orthorhombic Bi3InNi2 (Cmcm) by r2SCAN+rVV10 → formation energy -0.09 eV atom⁻¹